Calculated properties

O4TiW [No. 12] by vdW-DF2 (remark: doubtful: it includes the strain energy of another functional's geometry) -> formation energy -2.64 eV/atom